With DFT (r2SCAN), we obtain for MgRh (C2/m) a Fermi-level DOS projected onto Rh 4d orbitals (per eV per Rh atom) of 0.42.
Calculations on Tl3PbCl5 (P41) with hybrid DFT (HSE06) yield a computed band gap of 3.93 eV.
Calculations on Ca2Sn3O8 (P63mc) with DFT (r2SCAN) yield a B/G of 3.01, a P-wave velocity VP of 5.72 km s⁻¹, a sound velocity vT (shear mode) of 2.74 km s⁻¹, an average sound velocity of 3.08 km s⁻¹, a Debye temp. of 379 K and a minimum phonon thermal conductivity of 1.1 W m-1 K-1.
Calculations on C3H6K2N10O4 (P-1) with r2SCAN+rVV10 yield an average QTAIM atomic volume of K of 19.1 Å³, an average QTAIM atomic volume of C of 6.0 Å³, an average QTAIM atomic volume of O of 17.9 Å³, an average QTAIM atomic volume of N of 13.1 Å³ and an average QTAIM atomic volume of H of 1.9 Å³.
Calculations on SrCrAtO6 (P312) with DFT (r2SCAN) yield an enthalpy of formation of -1.61 eV atom⁻¹.
With DFT (r2SCAN), we obtain for Ca2IrPdN (P4/mmm) an average QTAIM atomic volume of Ca of 13.0 Å³, an average QTAIM atomic volume of Ir of 25.1 Å³, an average QTAIM atomic volume of Pd of 30.3 Å³ and an average QTAIM atomic volume of N of 11.6 Å³.
With DFT (r2SCAN), we obtain for CaTaO2N (I4/mcm) an ab-plane hole mass of 3.9 m_e and a hole effective mass along the c axis of 0.15 m_e.
With r2SCAN+rVV10, we obtain for C10H10CdCl2N2S2 (Fdd2) an E_hull of 205 meV/atom, a cohesive energy (E_coh) of 4.64 eV atom⁻¹ and a crystallographic density Dx of 1.96 g cm⁻³.